ordered Mg₀.₂Cd₀.₈Te [I4̄, No. 82] by r2SCAN → minimum optical phonon frequency ω_min at the Γ point (imaginary modes negative) 41.64 1/cm, lattice thermal conductivity at 300 K, averaged over x, y and z 4.615 W m⁻¹ K⁻¹, phonon thermal conductivity κ_ph in the plane normal to c at 300 K 4.766 W m⁻¹ K⁻¹, orientation-averaged phonon thermal conductivity at 300 K for isotopically pure material 4.676 W m⁻¹ K⁻¹
Ti₂ZnGa [P4/mmm, No. 123] by HSE06 → compression modulus 120 GPa
ScAgTe₂ [P4̄2₁m, No. 113] by HSE06 → formation energy from the elements -0.97 eV atom⁻¹
TiSiC₂ [R3m, No. 160], +2% biaxial strain in (0001), no Poisson relaxation by r2SCAN → strain energy 13.14 meV per atom, mean in-plane stress σ_∥ (positive = tensile) 8.614 GPa
ScHgZnAl [F-43m], on the lattice of ScAgZnAl by PBEsol (remark: without LO-TO splitting) → top zone-centre optical mode 234 1/cm
AuMgCu₂ [P4/mmm, No. 123] by HISS → D(E) averaged from about 0.2 eV below to about 0.2 eV above E_F 0.227 states/eV per atom, average v_F 13.38 10⁵ m/s, Voigt–Reuss–Hill shear modulus 41.09 GPa, modulus of elasticity (Hill average) 108.7 GPa, elastic constant C11 135.0 GPa, elastic constant C12 94.62 GPa
Pd₃AgCu₂ [P4/mmm, No. 123] by r2SCAN → formation energy from the elements -0.10 eV atom⁻¹
RbLi2VO4 [I-42m] by LMBJ → computed minimum vertical band gap 4.843 eV
WSn3S6Te2 [P3m1] by r2SCAN+rVV10 → formation energy from the elements -0.25 eV atom⁻¹
Pb₂CdS₂Se [P3̄m1, No. 164] by r2SCAN (remark: without LO-TO splitting) → top zone-centre optical mode 245 1/cm
InAlPSb [Pmm2, No. 25], (001) in-plane biaxial strain of -2% by HSE06 → computed energy band gap 0.85 eV
Sr₆Bi₃IBr₂ [C2/m, No. 12] by HSE06 → minimum optical phonon frequency ω_min at the Γ point (imaginary modes negative) 22.15 1/cm
AsP₃Te₆ [Cm, No. 8] by mBJ → computed energy band gap 0.27 eV
MgSnN₂ (magnesium tin nitride) [I4̄2d, No. 122], -2% uniaxial strain parallel to [100] by PET-MAD-S 1.6 (machine-learned potential) → strain energy 1.592 meV per atom, uniaxial stress σ (positive in tension) -1.784 GPa
Sr₂Ga₂Al₂TeS₇ [Cm, No. 8], -2.4% uniaxial strain parallel to [100] by r2SCAN0 → computed energy band gap 4.65 eV
NaGaSe2 [R-3m], on the lattice of InGaSe2 by PBEsol → computed energy band gap 0.24 eV